{"compound": "AlGd3O", "space_group": "Pm-3m", "method": "r2SCAN", "real part of the dielectric function at 633 nm": -7.2, "optical dielectric constant (imaginary part, 633 nm)": 22}
{"compound": "InAu2Ni2", "space_group": "P4/mbm", "method": "r2SCAN", "real part of the dielectric function at 633 nm": -3.0, "optical dielectric constant (imaginary part, 633 nm)": 20}
{"compound": "Au2Pd2Hf", "space_group": "C2/m", "method": "r2SCAN", "real part of the dielectric function at 633 nm": 9.1, "optical dielectric constant (imaginary part, 633 nm)": 21}
{"compound": "AlGa2La", "space_group": "Cmcm", "method": "r2SCAN", "real part of the dielectric function at 633 nm": -11, "optical dielectric constant (imaginary part, 633 nm)": 30}